DFT (PBEsol) predicts that trigonal AlBPSb [P3m1, no. 156] (+2.4% [0001] uniaxial strain) has a G_Hill of 58.35 GPa, a Young's modulus E in the Hill approximation of 141.8 GPa, an elastic stiffness constant C11 of 178.6 GPa, an elastic stiffness constant C12 of 45.54 GPa and an elastic stiffness constant C13 of 24.28 GPa. PET-OMAD-S (machine-learned potential) gives orthorhombic ordered Zr0.25Ti0.75O2 [C222, no. 21] a G_Hill of 46.10 GPa, a Young's modulus E in the Hill approximation of 127.6 GPa, a highest Gamma-point phonon wavenumber of the calculated cell of 806.6 cm⁻¹, a formation energy referenced to the I41/amd phases of TiO2 and ZrO2 of 19.18 meV per atom, a Poisson's ratio (Voigt–Reuss–Hill average) of 0.384 and a longitudinal acoustic velocity (polycrystalline average) of 7.662 km s⁻¹. DFT (PBEsol) predicts that tetragonal PbTiO3 [P4mm, no. 99] ((001) biaxial strain, ε = -3%) has a G_Hill of 43.21 GPa, a Young's modulus E in the Hill approximation of 110.2 GPa, an elastic stiffness constant C11 of 215.2 GPa, an elastic stiffness constant C12 of 112.2 GPa, an elastic stiffness constant C13 of 69.75 GPa and an elastic stiffness constant C33 of 56.05 GPa. Measurements on unstrained PbTiO3 (P4mm) find a Young's modulus of 81 GPa (298 K), a C11 of 235 GPa (single crystal, Brillouin scattering), a C12 of 101 GPa (single crystal, Brillouin scattering) and a C33 of 105 GPa (single crystal, Brillouin scattering). Measurements on unstrained PbTiO3 (tetragonal, P4mm) find a C13 of 70 GPa. DFT-LDA gives trigonal lead magnesium sulfide Pb2MgS3 [P-3m1, no. 164] a G_Hill of 34.70 GPa, a Young's modulus E in the Hill approximation of 89.37 GPa, an elastic stiffness constant C11 of 107.0 GPa, an elastic stiffness constant C12 of 45.05 GPa and an elastic stiffness constant C13 of 54.28 GPa.